DFT results

A neutral Ti vacancy in a sheet of Ti2ZrMoTe8 (24-atom cell) was studied in DFT (r2SCAN) (remark: not the ground state), where its density of states within about 0.4 eV of the Fermi energy equals 0.454 states/eV per atom, its degree of spin polarisation around EF equals 25.36 % and its maximum spin magnetic moment on a single atom equals 1.520 μB.

Within r²SCAN+SOC, a neutral Ta-site vacancy (V(Ta)) in TaW4 (I4/m) (25-atom cell) is found to have a density of states within about 0.4 eV of the Fermi energy of 0.484 states/eV per atom.

A neutral Hf-site vacancy (V(Hf)) (12-fold site) in Hf6PtAl2 (P-62m) (27-atom cell) was studied in hybrid DFT (HSE06), where its density of states within about 0.4 eV of the Fermi energy equals 0.615 states/eV per atom.

Co substituting for Pd in CaPd2NiGa4 (R-3m) (1 in 8) was studied in hybrid DFT (HSE06), where its density of states within about 0.4 eV of the Fermi energy equals 0.321 states/eV per atom.

A neutral B interstitial in Hf3GaN2 (P63/mmc) (48-atom cell) was studied in DFT (r2SCAN), where its density of states within about 0.4 eV of the Fermi energy equals 0.272 states/eV per atom.

Within MVS, Ge3Si6C (Imm2) (remark: doubtful: the average over energy may be far from the value at the Fermi level itself, and can even change the other way) is found to have a density of states within about 0.4 eV of the Fermi energy of 0.038 states/eV per atom.

Within MS0, 2H-NbSe2 is found to have a density of states within about 0.4 eV of the Fermi energy of 0.696 states/eV per atom.

Ga5N2As2Sb (Cm) was studied in OFR2, where its density of states within about 0.4 eV of the Fermi energy equals 0.094 states/eV per atom.